DFT results

crystal & space group & theory & remark & calculated SOC-corrected band gap [eV] \\
\hline
cubic Ir7Dy4Ge6 & No. 229 & r2SCAN & 4f levels left out & 0.00 \\
monoclinic Ba5P5I3 & No. 12 & r2SCAN+rVV10 & - & 0.00 \\
hexagonal Al3PtHf3Ge2 & No. 189 & r2SCAN & - & 0.00 \\
YPtAu2 & I-4m2 & r2SCAN & - & 0.00 \\
YPd15Sb4 & P4/mmm & r2SCAN & - & 0.00 \\
tetragonal OsLaSi3 & No. 107 & r2SCAN & - & 0.00 \\
HfFe6Ge6 & Immm & r2SCAN & - & 0.00 \\
Pd4Au2Sn & P1 & r2SCAN & - & 0.00 \\
CaIn2Sn6 & C2/m & r2SCAN & - & 0.00 \\
rhombohedral Sn3Ag4Se8 & No. 166 & r2SCAN+rVV10 & - & 0.00 \\
Pt2Er Laves phase & - & r2SCAN & 4f levels left out & 0.00 \\
rhombohedral hafnium ditelluride (HfTe2) & No. 166 & r2SCAN+rVV10 & - & 0.00 \\
Ba2Sc2Sb2P & I4/mmm & r2SCAN+rVV10 & - & 0.00 \\
hexagonal SnZnSr & No. 194 & r2SCAN & - & 0.00 \\
trigonal Be8Os3Ta & No. 156 & r2SCAN & - & 0.00 \\
Li3Np3RuS8 & R-3m & r2SCAN & - & 0.00 \\